Computed values

unsupported 6-cation-layer slab model of the rutile (P42/mnm) TiO2 (100) surface, 2×2 cell, with 3 NH3 taken up on each face per 54 Å² cell / LDA on r2SCAN+rVV10 geometries (remark: not checked against measurements; these methods wrongly put other TiO2 phases below rutile) / relative energy (bulk P42/mnm rutile plus free NH3 at 0 K taken as zero) -49.9 meV per cation